First-principles data

compound & case & theory & fractional contribution of the defect's nitrogen atom to the kinetic energy of the mode & fractional contribution to the kinetic energy of the mode from one oxygen atom located 1.29 Å from the defect nitrogen & fractional contribution to the kinetic energy of the mode from one oxygen atom located 1.30 Å from the defect nitrogen & angle of the mode eigenvector to the crystallographic c axis at the defect's nitrogen atom [degrees] \\
\hline
rhombohedral LaAlO$_3$ & Mg–N defect pair (Mg$_{Al}$–N$_{O}$), charge +4, C1 symmetry, local vibrational mode: the highest of 4 found about its light atoms, mainly a stretch of O-N & r2SCAN meta-GGA & 0.58 & 0.34 & 0.06 & 65 \\